Computed values

At the HSE06 on r2SCAN geometries level, an O atom (bonded to 1 In, 1 Ga and 2 Zn; 3.18 Å from the defect) at an O vacancy (charge +2; the missing O was bonded to 1 In and 2 Ga; nearest metals Ga at 2.4 Å, In at 2.5 Å, Ga at 2.5 Å, Zn at 2.9 Å and Zn at 3.3 Å) in a-InGaZnO (In:Ga:Zn = 1:3:2) (remark: such values missed their lab check; a learned potential made the glass) shows a nuclear quadrupole coupling constant C_Q of ¹⁷O of 2.33 MHz.

At the r2SCAN meta-GGA level, an O atom (bonded to 2 In and 2 Ga at 1.87 to 2.50 Å) in amorphous In-Ga-Zn oxide (In:Ga:Zn = 1:4:1) (defect-free, quenched sample 8) (remark: such values missed their lab check; a learned potential made the glass) shows a nuclear quadrupole coupling constant C_Q of ¹⁷O of 3.99 MHz and a η (EFG) of 0.19.